Relaxed structures from a DFT study of these cases:
- a 2-atom In cluster on bare CoSi2(111), ending in a Si-Co-Si trilayer
- a single In adatom on bare CoSi2(111), ending in a Si-Co-Si trilayer
- a 3-atom In cluster on bare CoSi2(111), ending in a Si-Co-Si trilayer
- a 4-atom In cluster on bare CoSi2(111), ending in a Si-Co-Si trilayer
- a 5-atom In cluster on bare CoSi2(111), ending in a Si-Co-Si trilayer
- a 6-atom In cluster on bare CoSi2(111), ending in a Si-Co-Si trilayer

They can include metastable forms and reference structures, such as a clean host or a free molecule. Learned potentials proposed many of the starting structures, and made any amorphous part.

A slab (Co27InSi54), relaxed in r2SCAN+rVV10 with the first 27 atoms held:
82
Lattice="11.2586 0 0 -5.6293 9.7502 0 0 0 26.1" pbc="T T F"
Si 0 0 2
Si 3.753 0 2
Si 7.506 0 2
Si -1.876 3.25 2
Si 1.876 3.25 2
Si 5.629 3.25 2
Si -3.753 6.5 2
Si 0 6.5 2
Si 3.753 6.5 2
Co 0 2.167 2.766
Co 3.753 2.167 2.766
Co 7.506 2.167 2.766
Co -1.876 5.417 2.766
Co 1.876 5.417 2.766
Co 5.629 5.417 2.766
Co -3.753 8.667 2.766
Co 0 8.667 2.766
Co 3.753 8.667 2.766
Si 1.876 1.083 3.532
Si 5.629 1.083 3.532
Si 9.382 1.083 3.532
Si 0 4.333 3.532
Si 3.753 4.333 3.532
Si 7.506 4.333 3.532
Si -1.876 7.584 3.532
Si 1.876 7.584 3.532
Si 5.629 7.584 3.532
Si -0.01 2.172 5.048
Si 3.755 2.172 5.047
Si 7.503 2.166 5.044
Si -1.877 5.42 5.044
Si 1.873 5.42 5.04
Si 5.624 5.42 5.043
Si -3.757 8.662 5.047
Si -0.003 8.668 5.04
Si 3.748 8.669 5.04
Co 1.87 1.087 5.838
Co 5.624 1.085 5.844
Co 9.376 1.085 5.844
Co -0.005 4.338 5.844
Co 3.746 4.339 5.846
Co 7.5 4.337 5.829
Co -1.881 7.587 5.844
Co 1.871 7.587 5.837
Co 5.621 7.587 5.846
Si 3.749 0.002 6.619
Si 7.497 0.002 6.62
Si 11.244 0.002 6.62
Si 1.867 3.262 6.62
Si 5.624 3.257 6.622
Si 9.371 3.257 6.623
Si -0.006 6.506 6.62
Si 3.741 6.507 6.623
Si 7.497 6.502 6.622
Si 1.866 1.089 8.103
Si 5.62 1.086 8.135
Si 9.37 1.086 8.135
Si -0.009 4.343 8.135
Si 3.74 4.343 8.136
Si 7.496 4.339 8.115
Si -1.884 7.59 8.135
Si 1.866 7.59 8.129
Si 5.615 7.589 8.136
Co 0.006 0.016 8.926
Co 3.724 0.016 8.925
Co 7.493 0.008 8.918
Co 1.865 3.237 8.926
Co 5.632 3.265 8.921
Co 9.356 3.265 8.922
Co -0.014 6.507 8.918
Co 3.742 6.506 8.923
Co 7.494 6.49 8.921
Si -0.062 2.202 9.555
Si 3.786 2.202 9.553
Si 7.491 2.172 9.574
Si -1.888 5.427 9.574
Si 1.86 5.43 9.559
Si 5.612 5.427 9.576
Si -3.767 8.62 9.553
Si -0.011 8.673 9.562
Si 3.733 8.674 9.558
In 1.867 1.089 11.343

A slab (Co27InSi54), relaxed in r2SCAN+rVV10 with the first 27 atoms held:
82
Lattice="11.2586 0 0 -5.6293 9.7502 0 0 0 26.1" pbc="T T F"
Si 0 0 2
Si 3.753 0 2
Si 7.506 0 2
Si -1.876 3.25 2
Si 1.876 3.25 2
Si 5.629 3.25 2
Si -3.753 6.5 2
Si 0 6.5 2
Si 3.753 6.5 2
Co 0 2.167 2.766
Co 3.753 2.167 2.766
Co 7.506 2.167 2.766
Co -1.876 5.417 2.766
Co 1.876 5.417 2.766
Co 5.629 5.417 2.766
Co -3.753 8.667 2.766
Co 0 8.667 2.766
Co 3.753 8.667 2.766
Si 1.876 1.083 3.532
Si 5.629 1.083 3.532
Si 9.382 1.083 3.532
Si 0 4.333 3.532
Si 3.753 4.333 3.532
Si 7.506 4.333 3.532
Si -1.876 7.584 3.532
Si 1.876 7.584 3.532
Si 5.629 7.584 3.532
Si 0 2.165 5.03
Si 3.754 2.154 5.041
Si 7.508 2.165 5.03
Si -1.875 5.415 5.032
Si 1.868 5.421 5.041
Si 5.641 5.422 5.041
Si -3.752 8.666 5.032
Si 0.002 8.666 5.032
Si 3.754 8.667 5.03
Co 9.384 1.082 5.844
Co 3.755 4.332 5.842
Co -1.874 7.582 5.836
Co 1.875 1.079 5.851
Co 5.633 1.079 5.851
Co -0.002 4.331 5.851
Co 7.511 4.332 5.851
Co 1.877 7.586 5.851
Co 5.632 7.586 5.851
Si 1.87 3.244 6.637
Si 5.64 3.244 6.636
Si 3.755 6.509 6.637
Si -0.001 0.001 6.654
Si 7.511 0.001 6.653
Si -1.874 3.245 6.653
Si -3.747 6.501 6.658
Si -0.001 6.501 6.659
Si -1.874 9.745 6.658
Si 1.875 1.076 8.145
Si 5.637 1.076 8.144
Si 9.385 1.081 8.138
Si -0.003 4.329 8.145
Si 3.756 4.331 8.109
Si 7.515 4.329 8.144
Si -1.873 7.581 8.124
Si 1.878 7.588 8.145
Si 5.634 7.588 8.145
Co -1.873 3.25 8.947
Co 1.898 3.258 8.932
Co 5.615 3.258 8.931
Co 3.756 6.477 8.932
Co -5.625 9.747 8.949
Co 1.878 9.747 8.948
Co -3.733 6.507 8.955
Co -0.013 6.507 8.956
Co -1.873 9.729 8.955
Si 3.756 2.103 9.577
Si 0 2.162 9.591
Si 7.513 2.162 9.591
Si -1.873 5.411 9.623
Si 1.827 5.445 9.578
Si 5.686 5.445 9.577
Si -3.752 8.666 9.624
Si 0.006 8.666 9.624
Si 3.756 8.668 9.591
In 3.756 4.331 11.294

A slab (Co27InSi54), relaxed in r2SCAN+rVV10 with the first 27 atoms held:
82
Lattice="11.2586 0 0 -5.6293 9.7502 0 0 0 26.1" pbc="T T F"
Si 0 0 2
Si 3.753 0 2
Si 7.506 0 2
Si -1.876 3.25 2
Si 1.876 3.25 2
Si 5.629 3.25 2
Si -3.753 6.5 2
Si 0 6.5 2
Si 3.753 6.5 2
Co 0 2.167 2.766
Co 3.753 2.167 2.766
Co 7.506 2.167 2.766
Co -1.876 5.417 2.766
Co 1.876 5.417 2.766
Co 5.629 5.417 2.766
Co -3.753 8.667 2.766
Co 0 8.667 2.766
Co 3.753 8.667 2.766
Si 1.876 1.083 3.532
Si 5.629 1.083 3.532
Si 9.382 1.083 3.532
Si 0 4.333 3.532
Si 3.753 4.333 3.532
Si 7.506 4.333 3.532
Si -1.876 7.584 3.532
Si 1.876 7.584 3.532
Si 5.629 7.584 3.532
Si -0.012 2.173 5.042
Si 3.766 2.174 5.042
Si 7.506 2.167 5.03
Si -1.877 5.416 5.03
Si 1.877 5.419 5.029
Si 5.631 5.416 5.03
Si -3.753 8.652 5.042
Si 0.002 8.665 5.029
Si 3.751 8.665 5.029
Co 1.877 1.083 5.844
Co 7.506 4.333 5.838
Co 1.877 7.583 5.849
Co 5.636 1.083 5.854
Co 9.377 1.083 5.854
Co -0.002 4.338 5.854
Co 3.756 4.338 5.854
Co -1.873 7.578 5.854
Co 5.627 7.578 5.854
Si 1.877 3.262 6.638
Si -1.865 9.744 6.638
Si 5.619 9.744 6.638
Si 5.634 3.252 6.666
Si 9.378 3.252 6.666
Si 0.005 6.502 6.665
Si 3.749 6.502 6.665
Si 7.506 6.495 6.666
Si 1.877 9.745 6.665
Si 1.878 1.083 8.114
Si 5.639 1.081 8.149
Si 9.374 1.081 8.149
Si -0.002 4.341 8.149
Si 3.757 4.341 8.149
Si 7.507 4.333 8.127
Si -1.87 7.576 8.149
Si 1.878 7.583 8.144
Si 5.625 7.576 8.149
Co 0.018 0.009 8.934
Co 3.737 0.009 8.934
Co 1.878 3.229 8.934
Co 7.507 0.002 8.962
Co 5.649 3.26 8.964
Co 9.365 3.26 8.964
Co -0.001 6.498 8.962
Co 3.756 6.498 8.962
Co 7.507 6.478 8.964
Si -0.052 2.197 9.58
Si 3.808 2.197 9.58
Si 7.507 2.163 9.64
Si -1.872 5.418 9.64
Si 1.878 5.42 9.604
Si 5.628 5.418 9.64
Si -3.752 8.604 9.58
Si 0.005 8.664 9.603
Si 3.751 8.664 9.604
In 1.877 1.083 11.303

A slab (Co27InSi54), relaxed in RPBE with the first 27 atoms held:
82
Lattice="11.2586 0 0 -5.6293 9.7502 0 0 0 26.1" pbc="T T F"
Si 0 0 2
Si 3.753 0 2
Si 7.506 0 2
Si -1.876 3.25 2
Si 1.876 3.25 2
Si 5.629 3.25 2
Si -3.753 6.5 2
Si 0 6.5 2
Si 3.753 6.5 2
Co 0 2.167 2.766
Co 3.753 2.167 2.766
Co 7.506 2.167 2.766
Co -1.876 5.417 2.766
Co 1.876 5.417 2.766
Co 5.629 5.417 2.766
Co -3.753 8.667 2.766
Co 0 8.667 2.766
Co 3.753 8.667 2.766
Si 1.876 1.083 3.532
Si 5.629 1.083 3.532
Si 9.382 1.083 3.532
Si 0 4.333 3.532
Si 3.753 4.333 3.532
Si 7.506 4.333 3.532
Si -1.876 7.584 3.532
Si 1.876 7.584 3.532
Si 5.629 7.584 3.532
Si -0.003 2.168 5.068
Si 3.756 2.168 5.068
Si 7.506 2.163 5.06
Si -1.873 5.419 5.06
Si 1.876 5.415 5.063
Si 5.626 5.419 5.06
Si -3.753 8.663 5.068
Si -0.001 8.668 5.063
Si 3.754 8.668 5.063
Co 1.876 1.083 5.917
Co 5.628 1.082 5.929
Co 9.383 1.082 5.929
Co 0.002 4.334 5.929
Co 3.751 4.334 5.929
Co 7.506 4.334 5.902
Co -1.876 7.585 5.929
Co 1.876 7.584 5.924
Co 5.628 7.585 5.929
Si 3.753 0 6.783
Si 11.257 0 6.783
Si 1.876 3.251 6.783
Si 5.631 3.252 6.777
Si 9.379 3.251 6.777
Si 0.001 6.501 6.784
Si 3.751 6.501 6.784
Si 7.505 6.498 6.777
Si 1.876 9.749 6.784
Si 1.876 1.084 8.236
Si 7.505 4.334 8.228
Si 5.625 1.081 8.271
Si 9.385 1.081 8.271
Si 0.004 4.332 8.271
Si 3.748 4.332 8.271
Si -1.876 7.588 8.271
Si 1.876 7.584 8.265
Si 5.628 7.588 8.271
Co 0.024 0.015 9.146
Co 3.728 0.014 9.146
Co 7.505 0.002 9.127
Co 1.876 3.222 9.146
Co 5.655 3.265 9.122
Co 9.355 3.265 9.122
Co -0.002 6.5 9.127
Co 3.753 6.5 9.127
Co 7.505 6.471 9.122
Si -0.059 2.201 9.827
Si 3.811 2.201 9.827
Si 7.505 2.154 9.848
Si -1.866 5.424 9.848
Si 1.876 5.424 9.83
Si 5.618 5.424 9.848
Si -3.754 8.6 9.827
Si 0.005 8.664 9.83
Si 3.746 8.664 9.83
In 1.876 1.084 11.839

A slab (Co27In2Si54), relaxed in r2SCAN+rVV10 with the first 27 atoms held:
83
Lattice="11.2586 0 0 -5.6293 9.7502 0 0 0 26.1" pbc="T T F"
Si 0 0 2
Si 3.753 0 2
Si 7.506 0 2
Si -1.876 3.25 2
Si 1.876 3.25 2
Si 5.629 3.25 2
Si -3.753 6.5 2
Si 0 6.5 2
Si 3.753 6.5 2
Co 0 2.167 2.766
Co 3.753 2.167 2.766
Co 7.506 2.167 2.766
Co -1.876 5.417 2.766
Co 1.876 5.417 2.766
Co 5.629 5.417 2.766
Co -3.753 8.667 2.766
Co 0 8.667 2.766
Co 3.753 8.667 2.766
Si 1.876 1.083 3.532
Si 5.629 1.083 3.532
Si 9.382 1.083 3.532
Si 0 4.333 3.532
Si 3.753 4.333 3.532
Si 7.506 4.333 3.532
Si -1.876 7.584 3.532
Si 1.876 7.584 3.532
Si 5.629 7.584 3.532
Si -0.001 2.163 5.039
Si 3.75 2.166 5.035
Si 7.501 2.163 5.039
Si -1.879 5.423 5.045
Si 1.877 5.415 5.042
Si 5.623 5.416 5.043
Si -3.751 8.67 5.039
Si -0.007 8.67 5.039
Si 3.751 8.669 5.043
Co 1.873 1.087 5.843
Co 5.623 1.086 5.844
Co 9.376 1.089 5.845
Co -0.005 4.334 5.838
Co 3.747 4.33 5.844
Co 7.5 4.334 5.838
Co 1.867 7.585 5.833
Co 5.63 7.585 5.832
Co -1.881 7.587 5.852
Si 3.744 0.006 6.625
Si 7.496 0.002 6.619
Si 11.252 0.001 6.616
Si 1.872 3.25 6.619
Si 9.373 3.25 6.62
Si 5.618 3.251 6.619
Si -0.007 6.508 6.625
Si 3.745 6.506 6.613
Si 7.496 6.507 6.625
Si 1.871 1.088 8.13
Si 5.617 1.088 8.132
Si 9.373 1.086 8.13
Si -0.009 4.327 8.097
Si 3.744 4.329 8.128
Si 7.498 4.328 8.098
Si -1.885 7.59 8.137
Si 1.862 7.588 8.116
Si 5.627 7.588 8.116
Co 3.742 0.001 8.925
Co -1.886 3.27 8.939
Co 1.85 3.264 8.927
Co 5.635 3.265 8.927
Co 0.001 6.484 8.938
Co 3.743 6.52 8.906
Co 7.485 6.485 8.941
Co 1.866 9.74 8.914
Co 5.618 9.741 8.911
Si 1.915 5.445 9.544
Si 5.565 5.446 9.546
Si -1.889 5.457 9.525
Si -0.014 2.122 9.555
Si 7.493 2.124 9.552
Si 3.739 2.17 9.555
Si -3.771 8.677 9.562
Si -0.011 8.676 9.563
Si 3.74 8.676 9.566
In 0.025 4.325 11.426
In 7.463 4.327 11.425

A slab (Co27In2Si54), relaxed in r2SCAN+rVV10 with the first 27 atoms held:
83
Lattice="11.2586 0 0 -5.6293 9.7502 0 0 0 26.1" pbc="T T F"
Si 0 0 2
Si 3.753 0 2
Si 7.506 0 2
Si -1.876 3.25 2
Si 1.876 3.25 2
Si 5.629 3.25 2
Si -3.753 6.5 2
Si 0 6.5 2
Si 3.753 6.5 2
Co 0 2.167 2.766
Co 3.753 2.167 2.766
Co 7.506 2.167 2.766
Co -1.876 5.417 2.766
Co 1.876 5.417 2.766
Co 5.629 5.417 2.766
Co -3.753 8.667 2.766
Co 0 8.667 2.766
Co 3.753 8.667 2.766
Si 1.876 1.083 3.532
Si 5.629 1.083 3.532
Si 9.382 1.083 3.532
Si 0 4.333 3.532
Si 3.753 4.333 3.532
Si 7.506 4.333 3.532
Si -1.876 7.584 3.532
Si 1.876 7.584 3.532
Si 5.629 7.584 3.532
Si 0.002 2.156 5.035
Si 3.753 2.163 5.029
Si 7.504 2.156 5.035
Si -1.876 5.424 5.044
Si 1.883 5.418 5.037
Si 5.624 5.418 5.037
Si -3.75 8.666 5.03
Si -0.002 8.666 5.03
Si 3.753 8.665 5.032
Co 0.004 4.331 5.846
Co 7.503 4.331 5.846
Co 1.873 7.583 5.842
Co 5.634 7.583 5.843
Co 1.878 1.079 5.853
Co 5.628 1.08 5.853
Co 9.382 1.08 5.851
Co 3.753 4.33 5.853
Co -1.876 7.586 5.862
Si 1.883 3.241 6.646
Si 5.623 3.241 6.646
Si 9.383 3.24 6.639
Si 3.753 0.002 6.667
Si -3.755 6.505 6.654
Si 0.003 6.505 6.654
Si 3.753 6.504 6.655
Si 1.876 9.746 6.66
Si 5.63 9.746 6.66
Si 9.383 1.072 8.147
Si 0.003 4.322 8.115
Si 3.754 4.327 8.146
Si 7.505 4.322 8.115
Si 1.874 7.586 8.134
Si 5.634 7.586 8.134
Si 1.881 1.079 8.151
Si 5.627 1.079 8.151
Si -1.875 7.589 8.158
Co -1.875 3.261 8.949
Co 1.862 3.258 8.95
Co 5.646 3.258 8.95
Co 0.013 6.479 8.964
Co 3.754 6.519 8.95
Co 7.495 6.478 8.965
Co -1.875 9.744 8.969
Co 1.879 9.731 8.957
Co 5.629 9.731 8.958
Si -0.001 2.113 9.589
Si 7.509 2.113 9.59
Si 3.754 2.162 9.594
Si -1.875 5.445 9.553
Si 1.933 5.439 9.59
Si 5.575 5.439 9.59
Si -3.756 8.669 9.62
Si 0.006 8.669 9.62
Si 3.754 8.669 9.636
In 0.045 4.316 11.444
In 7.463 4.317 11.444

A slab (Co27In2Si54), relaxed in r2SCAN+rVV10 with the first 27 atoms held:
83
Lattice="11.2586 0 0 -5.6293 9.7502 0 0 0 26.1" pbc="T T F"
Si 0 0 2
Si 3.753 0 2
Si 7.506 0 2
Si -1.876 3.25 2
Si 1.876 3.25 2
Si 5.629 3.25 2
Si -3.753 6.5 2
Si 0 6.5 2
Si 3.753 6.5 2
Co 0 2.167 2.766
Co 3.753 2.167 2.766
Co 7.506 2.167 2.766
Co -1.876 5.417 2.766
Co 1.876 5.417 2.766
Co 5.629 5.417 2.766
Co -3.753 8.667 2.766
Co 0 8.667 2.766
Co 3.753 8.667 2.766
Si 1.876 1.083 3.532
Si 5.629 1.083 3.532
Si 9.382 1.083 3.532
Si 0 4.333 3.532
Si 3.753 4.333 3.532
Si 7.506 4.333 3.532
Si -1.876 7.584 3.532
Si 1.876 7.584 3.532
Si 5.629 7.584 3.532
Si -0.001 2.167 5.031
Si 3.745 2.173 5.034
Si 7.511 2.171 5.035
Si -1.877 5.41 5.035
Si 1.878 5.419 5.029
Si 5.628 5.418 5.028
Si -3.762 8.67 5.034
Si 0.007 8.663 5.043
Si 3.752 8.664 5.029
Co 1.874 1.085 5.85
Co 5.63 1.087 5.844
Co 9.38 1.08 5.841
Co 0.002 4.336 5.841
Co -1.879 7.581 5.844
Co 3.751 4.336 5.852
Co 7.504 4.334 5.851
Co 1.88 7.581 5.861
Co 5.626 7.583 5.852
Si 3.745 0.005 6.635
Si 5.626 3.259 6.642
Si 7.496 6.498 6.642
Si 11.255 0.001 6.658
Si -1.873 3.248 6.655
Si 1.874 3.252 6.658
Si 0.004 6.495 6.651
Si 3.755 6.499 6.665
Si 1.882 9.749 6.651
Si 1.868 1.088 8.142
Si 5.621 1.089 8.111
Si 9.383 1.078 8.129
Si 0.005 4.335 8.129
Si 3.753 4.338 8.146
Si 7.501 4.336 8.141
Si -1.886 7.587 8.111
Si 5.625 7.581 8.146
Si 1.882 7.58 8.153
Co -1.859 3.24 8.948
Co 5.63 3.231 8.943
Co -3.736 6.508 8.943
Co -1.865 9.743 8.94
Co 7.493 0.02 8.959
Co 11.244 0.009 8.954
Co 1.861 3.258 8.954
Co -0.024 6.501 8.959
Co 3.749 6.502 8.965
Si 0.025 8.652 9.548
Si 0.004 2.164 9.628
Si 3.707 2.19 9.585
Si 7.555 2.203 9.584
Si -1.884 5.356 9.584
Si 1.877 5.411 9.612
Si 5.627 5.418 9.587
Si -3.796 8.694 9.585
Si 3.757 8.669 9.612
In 5.64 1.132 11.428
In -1.913 7.549 11.428

A slab (Co27In2Si54), relaxed in r2SCAN+rVV10 with the first 27 atoms held:
83
Lattice="11.2586 0 0 -5.6293 9.7502 0 0 0 26.1" pbc="T T F"
Si 0 0 2
Si 3.753 0 2
Si 7.506 0 2
Si -1.876 3.25 2
Si 1.876 3.25 2
Si 5.629 3.25 2
Si -3.753 6.5 2
Si 0 6.5 2
Si 3.753 6.5 2
Co 0 2.167 2.766
Co 3.753 2.167 2.766
Co 7.506 2.167 2.766
Co -1.876 5.417 2.766
Co 1.876 5.417 2.766
Co 5.629 5.417 2.766
Co -3.753 8.667 2.766
Co 0 8.667 2.766
Co 3.753 8.667 2.766
Si 1.876 1.083 3.532
Si 5.629 1.083 3.532
Si 9.382 1.083 3.532
Si 0 4.333 3.532
Si 3.753 4.333 3.532
Si 7.506 4.333 3.532
Si -1.876 7.584 3.532
Si 1.876 7.584 3.532
Si 5.629 7.584 3.532
Si 0 2.163 5.031
Si 3.742 2.172 5.037
Si 7.517 2.171 5.043
Si -1.877 5.418 5.033
Si 1.876 5.415 5.029
Si 5.625 5.42 5.029
Si -3.755 8.667 5.027
Si 0 8.655 5.039
Si 3.756 8.662 5.027
Co 5.629 1.083 5.844
Co -0.003 4.329 5.839
Co 1.879 7.58 5.847
Co 5.63 7.584 5.848
Co 1.874 1.083 5.859
Co 9.388 1.077 5.852
Co 3.749 4.335 5.851
Co 7.505 4.339 5.854
Co -1.879 7.583 5.858
Si -1.876 3.248 6.642
Si 5.625 3.26 6.639
Si -1.885 9.747 6.639
Si 1.884 9.742 6.636
Si 1.873 3.252 6.664
Si 0.001 6.495 6.652
Si 3.757 6.501 6.66
Si 7.5 6.505 6.66
Si 5.631 9.744 6.666
Si 5.62 1.079 8.108
Si 9.39 1.076 8.143
Si -0.009 4.323 8.125
Si 3.745 4.341 8.142
Si 7.504 4.341 8.144
Si -1.883 7.588 8.148
Si 1.886 7.573 8.136
Si 5.627 7.583 8.139
Si 1.874 1.077 8.151
Co 3.771 0.01 8.944
Co 7.491 0 8.935
Co 5.625 3.237 8.94
Co 0.007 6.472 8.947
Co -1.871 3.249 8.967
Co 1.853 3.264 8.965
Co 3.75 6.498 8.957
Co 7.501 6.495 8.962
Co 5.624 9.748 8.967
Si 7.513 2.166 9.526
Si 0.022 2.147 9.617
Si 3.7 2.2 9.583
Si 1.892 5.424 9.63
Si 5.614 5.428 9.602
Si -1.872 5.458 9.589
Si 0.003 8.6 9.569
Si 3.756 8.649 9.607
Si -3.76 8.665 9.606
In 5.61 1.059 11.383
In 9.174 3.437 11.745

A slab (Co27In2Si54), relaxed in RPBE with the first 27 atoms held:
83
Lattice="11.2586 0 0 -5.6293 9.7502 0 0 0 26.1" pbc="T T F"
Si 0 0 2
Si 3.753 0 2
Si 7.506 0 2
Si -1.876 3.25 2
Si 1.876 3.25 2
Si 5.629 3.25 2
Si -3.753 6.5 2
Si 0 6.5 2
Si 3.753 6.5 2
Co 0 2.167 2.766
Co 3.753 2.167 2.766
Co 7.506 2.167 2.766
Co -1.876 5.417 2.766
Co 1.876 5.417 2.766
Co 5.629 5.417 2.766
Co -3.753 8.667 2.766
Co 0 8.667 2.766
Co 3.753 8.667 2.766
Si 1.876 1.083 3.532
Si 5.629 1.083 3.532
Si 9.382 1.083 3.532
Si 0 4.333 3.532
Si 3.753 4.333 3.532
Si 7.506 4.333 3.532
Si -1.876 7.584 3.532
Si 1.876 7.584 3.532
Si 5.629 7.584 3.532
Si 0.003 2.165 5.065
Si 3.752 2.167 5.061
Si 7.5 2.169 5.063
Si -1.881 5.421 5.063
Si 1.882 5.421 5.061
Si 5.628 5.417 5.059
Si -3.754 8.667 5.061
Si 0 8.667 5.063
Si 3.752 8.66 5.061
Co 1.883 1.079 5.934
Co 5.624 1.082 5.93
Co 9.376 1.077 5.91
Co 0.003 4.342 5.91
Co 3.757 4.332 5.928
Co 7.5 4.337 5.932
Co -1.878 7.589 5.93
Co 1.874 7.585 5.938
Co 5.632 7.581 5.928
Si 3.751 0.001 6.798
Si 7.506 0 6.787
Si 11.255 0 6.775
Si -1.872 3.248 6.761
Si 1.875 3.253 6.775
Si 5.628 3.252 6.788
Si 0 6.5 6.787
Si 3.755 6.499 6.784
Si 7.503 6.5 6.788
Si 5.623 1.084 8.249
Si 9.379 1.076 8.242
Si 0.005 4.34 8.242
Si -1.88 7.588 8.25
Si 1.877 1.083 8.275
Si 3.756 4.334 8.269
Si 7.502 4.336 8.272
Si 1.877 7.583 8.279
Si 5.63 7.58 8.269
Co 11.24 0.01 9.118
Co -1.852 3.236 9.094
Co 1.859 3.261 9.117
Co 3.751 6.501 9.131
Co 7.5 0.022 9.154
Co 5.63 3.229 9.152
Co -3.735 6.51 9.153
Co -0.022 6.494 9.154
Co -1.862 9.742 9.187
Si 0.005 2.164 9.836
Si 3.702 2.2 9.82
Si 7.561 2.205 9.81
Si -1.882 5.35 9.811
Si 1.884 5.414 9.834
Si 5.623 5.42 9.823
Si 0.04 8.644 9.806
Si -3.807 8.694 9.82
Si 3.759 8.662 9.835
In 5.657 1.154 11.875
In -1.923 7.524 11.874

A slab (Co27In3Si54), relaxed in r2SCAN+rVV10 with the first 27 atoms held:
84
Lattice="11.2586 0 0 -5.6293 9.7502 0 0 0 26.1" pbc="T T F"
Si 0 0 2
Si 3.753 0 2
Si 7.506 0 2
Si -1.876 3.25 2
Si 1.876 3.25 2
Si 5.629 3.25 2
Si -3.753 6.5 2
Si 0 6.5 2
Si 3.753 6.5 2
Co 0 2.167 2.766
Co 3.753 2.167 2.766
Co 7.506 2.167 2.766
Co -1.876 5.417 2.766
Co 1.876 5.417 2.766
Co 5.629 5.417 2.766
Co -3.753 8.667 2.766
Co 0 8.667 2.766
Co 3.753 8.667 2.766
Si 1.876 1.083 3.532
Si 5.629 1.083 3.532
Si 9.382 1.083 3.532
Si 0 4.333 3.532
Si 3.753 4.333 3.532
Si 7.506 4.333 3.532
Si -1.876 7.584 3.532
Si 1.876 7.584 3.532
Si 5.629 7.584 3.532
Si 0.002 2.163 5.028
Si 3.751 2.163 5.034
Si 7.509 2.167 5.027
Si -1.876 5.411 5.034
Si 1.876 5.422 5.033
Si 5.635 5.421 5.032
Si -3.759 8.673 5.033
Si 0.008 8.67 5.035
Si 3.754 8.666 5.026
Co 5.631 1.085 5.849
Co 9.38 1.08 5.842
Co 0.006 4.332 5.846
Co 3.755 4.334 5.849
Co -1.877 7.588 5.835
Co 1.879 1.084 5.861
Co 7.504 4.332 5.854
Co 1.88 7.587 5.859
Co 5.63 7.585 5.857
Si -1.873 3.245 6.649
Si 5.635 3.252 6.649
Si 0.002 6.497 6.643
Si 3.756 6.506 6.647
Si 7.503 6.498 6.645
Si 3.752 0.004 6.654
Si 7.513 0.002 6.658
Si 11.255 0.003 6.66
Si 1.874 3.248 6.652
Si 5.635 1.089 8.114
Si 9.383 1.076 8.129
Si 0.005 4.326 8.132
Si 3.763 4.336 8.115
Si 7.51 4.332 8.143
Si -1.884 7.591 8.095
Si 1.884 7.588 8.147
Si 5.627 7.586 8.15
Si 1.871 1.085 8.152
Co -1.86 3.238 8.941
Co -0.036 6.505 8.949
Co 7.499 0.016 8.975
Co 11.25 0.007 8.96
Co 5.622 3.243 8.968
Co 1.89 3.267 8.963
Co -3.722 6.515 8.951
Co 3.752 6.487 8.954
Co -1.858 9.73 8.978
Si 3.73 2.145 9.555
Si -0.003 2.164 9.612
Si 7.555 2.196 9.592
Si -1.88 5.352 9.584
Si 1.832 5.446 9.565
Si 5.669 5.44 9.571
Si 0.039 8.644 9.554
Si -3.797 8.69 9.599
Si 3.761 8.674 9.605
In 3.741 4.373 11.448
In 5.664 1.09 11.531
In -1.9 7.546 11.463

A slab (Co27In3Si54), relaxed in r2SCAN+rVV10 with the first 27 atoms held:
84
Lattice="11.2586 0 0 -5.6293 9.7502 0 0 0 26.1" pbc="T T F"
Si 0 0 2
Si 3.753 0 2
Si 7.506 0 2
Si -1.876 3.25 2
Si 1.876 3.25 2
Si 5.629 3.25 2
Si -3.753 6.5 2
Si 0 6.5 2
Si 3.753 6.5 2
Co 0 2.167 2.766
Co 3.753 2.167 2.766
Co 7.506 2.167 2.766
Co -1.876 5.417 2.766
Co 1.876 5.417 2.766
Co 5.629 5.417 2.766
Co -3.753 8.667 2.766
Co 0 8.667 2.766
Co 3.753 8.667 2.766
Si 1.876 1.083 3.532
Si 5.629 1.083 3.532
Si 9.382 1.083 3.532
Si 0 4.333 3.532
Si 3.753 4.333 3.532
Si 7.506 4.333 3.532
Si -1.876 7.584 3.532
Si 1.876 7.584 3.532
Si 5.629 7.584 3.532
Si -0.005 2.163 5.033
Si 3.759 2.163 5.033
Si 7.506 2.161 5.026
Si -1.877 5.417 5.032
Si 1.877 5.423 5.033
Si 5.63 5.417 5.032
Si -3.753 8.666 5.032
Si 0.005 8.669 5.026
Si 3.748 8.669 5.026
Co 1.877 1.085 5.849
Co 0.002 4.332 5.849
Co 3.751 4.332 5.849
Co 7.506 4.324 5.845
Co -1.869 7.588 5.845
Co 5.622 7.588 5.845
Co 5.631 1.082 5.861
Co 9.381 1.082 5.861
Co 1.877 7.585 5.861
Si -3.753 6.5 6.638
Si 7.506 0 6.669
Si 1.877 3.25 6.655
Si 5.634 3.247 6.655
Si 9.378 3.247 6.655
Si 0.001 6.505 6.655
Si 3.753 6.505 6.655
Si -1.872 9.748 6.655
Si 5.625 9.748 6.655
Si 1.877 1.084 8.113
Si 0.001 4.332 8.113
Si 3.753 4.332 8.113
Si 7.506 4.322 8.131
Si -1.867 7.588 8.131
Si 5.621 7.588 8.131
Si 5.635 1.08 8.153
Si 9.378 1.08 8.153
Si 1.877 7.589 8.153
Co -3.752 6.5 8.922
Co 7.506 -0.001 8.974
Co 1.877 3.249 8.99
Co -1.868 3.267 8.968
Co 5.622 3.267 8.968
Co -0.011 6.484 8.968
Co 3.765 6.484 8.968
Co -5.61 9.748 8.968
Co -1.895 9.748 8.968
Si -0.03 2.148 9.563
Si 3.784 2.148 9.563
Si 7.506 2.165 9.611
Si -1.929 5.447 9.585
Si 5.683 5.447 9.585
Si 1.877 5.452 9.563
Si -3.752 8.605 9.585
Si 0.002 8.667 9.611
Si 3.752 8.667 9.61
In 1.876 1.041 11.51
In -0.037 4.355 11.509
In 3.79 4.354 11.51
